Calculations on lanthanum gallium antimonide (LaGa$_2$Sb) in P4/mmm, tetragonal with DFT-r2SCAN yield an average volume per atom of 24.2 Å^3/atom.
With DFT-r2SCAN, we obtain for ScPd3Au4 in Immm a Sc 3d partial density of states at the Fermi level per eV per Sc atom of 0.50, a Pd 4d partial density of states at the Fermi level per eV per Pd atom of 0.24 and an Au 5d partial density of states at the Fermi level per eV per Au atom of 0.12.
Calculations on C$_4$H$_{14}$Cl$_4$CuN$_2$ in P2$_1$/c, monoclinic with DFT-HSE06 yield a largest unsigned sphere-projected magnetic moment among copper sites of 0.65 Bohr magnetons.
With DFT-r2SCAN, we obtain for Ba6Ge2O in P21/c a ratio of bulk to shear moduli (K/G) of 1.88, a longitudinal wave velocity of 2.83 km s⁻¹, a shear wave velocity of 1.58 km s⁻¹, an average speed of sound of 1.76 km s⁻¹, a Debye temperature θ$_D$ of 156 K and a minimum lattice thermal conductivity κ$_{min}$ of 0.30 W/m-K.
With r2SCAN+rVV10, we obtain for RbNbI6 in C2/c an E_above_hull of 0.0 meV/atom, a cohesive energy E$_c$ of 2.87 eV per atom, a density of 4.97 g/cc and an energy of formation including the spin-orbit interaction of -0.818 eV per atom.
Calculations on yttrium copper aluminum silicide (YCu$_4$Al$_8$Si) in I4/mmm, tetragonal with DFT-r2SCAN yield an electronic density of states at the Fermi level N(E$_F$) of 0.22 per eV per atom.
Calculations on LaTaO4 in Pbca with DFT-r2SCAN yield a mean Bader basin volume V$_{Bader}$ of La of 18.9 Å3, a mean Bader basin volume V$_{Bader}$ of Ta of 8.9 Å3 and a mean Bader basin volume V$_{Bader}$ of O of 13.8 Å3.
With DFT-r2SCAN, we obtain for magnesium iridium phosphide (MgIrP) in Pnma, orthorhombic a magnesium electric field gradient (V$_{zz}$) of -0.50 ×10²¹ V/m², a Mg-site field-gradient asymmetry parameter of 0.34, a Mg quadrupolar coupling magnitude of 2.42 MHz, a frequency of the uppermost Mg NQR line of 0.711 MHz, a phosphorus electric field gradient (V$_{zz}$) of 2.69 ×10²¹ V/m² and a P-site field-gradient asymmetry parameter of 0.91.
With r2SCAN+U+rVV10, we obtain for NaW$_2$O$_2$Cl$_6$ in Imm2, orthorhombic a sodium electric field gradient (V$_{zz}$) of 0.17 ×10²¹ V/m², a Na-site field-gradient asymmetry parameter of 0.27, a Na quadrupolar coupling magnitude of 0.432 MHz and a frequency of the uppermost Na NQR line of 0.218 MHz.
With DFT-r2SCAN, we obtain for Mn7GeN2 in P4/mmm an interband contribution to ε$_2$ at 3 eV of 12 and an interband contribution to ε$_2$ at 5 eV of 8.3.
With DFT-r2SCAN, we obtain for CaTi2N3 in Immm a C11 of 267 GPa, a C12 of 89.6 GPa, a C13 of 91.8 GPa, a C22 of 399 GPa, a C23 of 130 GPa and a C33 of 372 GPa.
With DFT-r2SCAN, we obtain for ScNi$_4$Al intermetallic in F-43m, cubic a Drude plasma energy ħΩ_p of 3.67 eV, a r.m.s. Fermi speed of 2.92 ×10⁵ m/s and a ρ$_{0λ}$ product of 11.2 ×10⁻¹⁶ Ω m².
With DFT-r2SCAN, we obtain for lanthanum nickel antimonide (LaNi$_4$Sb$_2$) in P4$_2$/mnm, tetragonal an interband contribution to ε$_2$ at 3 eV of 9.9 and an interband contribution to ε$_2$ at 5 eV of 9.3.
With r2SCAN+rVV10, we obtain for BaPbTeSe in P4/mmm, tetragonal an ab-plane hole mass of 0.14 m₀ and an effective hole mass along the crystallographic c axis of 3.3 m₀.
Calculations on LaAu$_4$In$_2$ intermetallic in I4/mmm, tetragonal with DFT-r2SCAN yield an interband contribution to ε$_2$ at 3 eV of 11 and an interband contribution to ε$_2$ at 5 eV of 5.0.
With DFT-r2SCAN, we obtain for Ag3VF8 in C222 (remark: elastically unstable) a C11 of 11.5 GPa, a C12 of 12.5 GPa, a C13 of 12.8 GPa, a C22 of 29.8 GPa, a C23 of 24.5 GPa and a C33 of 50.2 GPa.
Calculations on Rb$_2$IrBr$_4$F$_2$ in I4/mmm, tetragonal with DFT-HSE06 yield a calculated band gap of 1.64 eV.
Calculations on barium silver protactinium sulfide (Ba$_2$AgPaS$_5$) in Cmc2$_1$, orthorhombic with r2SCAN+rVV10 yield an average volume per atom of 26.4 Å^3/atom.
Calculations on LiLaBi intermetallic in P6$_3$/mmc, hexagonal with r2SCAN+rVV10 yield an average volume per atom of 26.9 Å^3/atom.
With DFT-r2SCAN, we obtain for Y$_2$Zn$_{16}$Al intermetallic in R3m, rhombohedral a Drude plasma energy ħΩ_p of 4.29 eV, a r.m.s. Fermi speed of 7.82 ×10⁵ m/s, a ρ$_{0λ}$ product of 22.1 ×10⁻¹⁶ Ω m², a minimum plasma frequency of 4.08 eV, a max. plasma freq. of 4.69 eV and a ρλ product along the best axis of 19.4 ×10⁻¹⁶ Ω m².
With r2SCAN shifted to the HSE06 gap, we obtain for LaGdZn$_2$As$_2$O$_2$ in P4mm, tetragonal a n$_o$(589 nm) of 3.41 and a real part of the refractive index for E ∥ c at 589 nm of 3.12.
Calculations on gallium tin bismuth telluride (GaSnBiTe) in R3m, rhombohedral with r2SCAN+rVV10 yield a per-atom electron population of the occupied Te(5p) states of 4.2 and an occupied Te 5p band center relative to the Fermi level of -3.34 eV.
With DFT-r2SCAN, we obtain for barium indium gallium germanide (Ba$_2$In$_4$Ga$_3$Ge) in P-4m2, tetragonal a mean Bader basin volume V$_{Bader}$ of Ba of 28.4 Å3, a mean Bader basin volume V$_{Bader}$ of In of 26.9 Å3, a mean Bader basin volume V$_{Bader}$ of Ga of 24.7 Å3 and a mean Bader basin volume V$_{Bader}$ of Ge of 26.5 Å3.
With DFT-r2SCAN, we obtain for Sr2Ni5Ge4 in C2/m a mean Bader basin volume V$_{Bader}$ of Sr of 19.3 Å3, a mean Bader basin volume V$_{Bader}$ of Ni of 14.1 Å3 and a mean Bader basin volume V$_{Bader}$ of Ge of 21.1 Å3.
With r2SCAN+rVV10, we obtain for calcium cerium thorium arsenide (Ca$_2$CeThAs$_4$) in P2/m, monoclinic a band gap pressure coefficient of 9.2 meV/GPa, a calculated band gap volume deformation potential of -0.61 eV, a calculated hydrostatic deformation potential of the lowest direct gap (dE/d ln V) of -1.06 eV and a hydrostatic bulk modulus of 66.2 GPa.
Calculations on Ba2Pt4Ge3Sb in P-4m2 with DFT-r2SCAN yield a per-atom electron population of the occupied Ba(5p) states of 6.0, an occupied Ba 5p band center relative to the Fermi level of -13.30 eV, a per-atom electron population of the occupied Pt(5d) states of 9.1, an occupied Pt 5d band center relative to the Fermi level of -3.46 eV, a per-atom electron population of the occupied Ge(4s) states of 1.6 and an occupied Ge 4s band center relative to the Fermi level of -8.69 eV.
Calculations on silver hafnium fluoride (Ag$_3$HfF$_8$) in Pm-3m, cubic with DFT-r2SCAN yield a N(E$_F$) with SOC of 0.80 per eV per atom.
With DFT-r2SCAN, we obtain for PtIn$_5$ intermetallic in I4/mcm, tetragonal a hyperbolic spectral bandwidth Δ(ħω) of 0.00 eV and a mean imaginary part of the interband dielectric function from 800 to 2500 nm of 61.
With DFT-r2SCAN, we obtain for hafnium indium carbide (Hf$_2$In$_2$C) in R-3m, rhombohedral a real permittivity ε′ at 633 nm of 2.0 and an imaginary part of the relative permittivity at 633 nm of 20.
With r2SCAN+U, we obtain for MoSiP$_3$O$_{11}$ in R-3c, rhombohedral an average spin moment per Mo atom including induced moments of 3 Bohr magnetons.
Calculations on Rh5Pt4Ga4 in I4/m with DFT-r2SCAN yield a Rh–Ga nearest-neighbor distance of 2.49 Å and a Pt–Ga nearest-neighbor distance of 2.55 Å.
With DFT-r2SCAN, we obtain for Ni$_7$Rh$_2$Pd intermetallic in P-1, triclinic a formation enthalpy of 0.03 eV per atom.